First-principles data

tetragonal ZrTi₂Mn [P4/mmm] / HSE (remark: doubtful: it includes the strain energy of another functional's geometry) / ΔEf 0.26 eV atom⁻¹
rhombohedral Ag₃Cu₄ [R3̄m] / MACE-MPA-0 (machine-learned potential) / ΔEf 0.09 eV atom⁻¹
Nb2CSe2 [R-3m] / PET-OMat-S (machine-learned potential) (remark: doubtful: it includes the strain energy of another functional's geometry) / ΔEf -0.77 eV atom⁻¹
monoclinic Pb₅HgTe₆ [C2/m] / LDA (remark: doubtful: it includes the strain energy of another functional's geometry) / ΔEf -0.27 eV atom⁻¹
TaIrCu3Ni [R3m] / HSE / ΔEf -0.13 eV atom⁻¹
LaNdAl2O2Se4 [Cm] / MACE-MPA-0 (machine-learned potential) / ΔEf -2.04 eV atom⁻¹
Cs2MoOCl5 [I4mm] / GGA-PBEsol / ΔEf -1.68 eV atom⁻¹
monoclinic Co₁₀CuNi [Cm] / MACE-MPA-0 (machine-learned potential) / ΔEf 0.04 eV atom⁻¹
orthorhombic Fe₅CoPd₂Pt₂ [Pmm2] / r²SCAN / ΔEf -0.18 eV atom⁻¹
Cu2ZnGeS2Se2 [Pmn21] / rSCAN (remark: doubtful: it includes the strain energy of another functional's geometry) / ΔEf -0.50 eV atom⁻¹
trigonal Pd₂Cd₅In [P3m1] / r²SCAN / ΔEf -0.27 eV atom⁻¹
monoclinic Lu₄Al₃GaC₄ [Cm] / r2SCAN+SOC (remark: doubtful: it includes the strain energy of another functional's geometry) / ΔEf -0.59 eV atom⁻¹